monoclinic ordered Al0.25Ga0.75P0.5As0.5 (Pm) | MACE-MPA-0 (machine-learned potential) | energy of mixing from Al2PAs and Ga2PAs in the Pmc21 structure: -1.224 meV/atom
orthorhombic ordered Al0.5Ga0.5P0.5As0.5 (Pmc21) | LAK (remark: doubtful: it includes the strain energy of another functional's geometry) | energy of mixing from Al2PAs and Ga2PAs in the Pmc21 structure: 2.098 meV/atom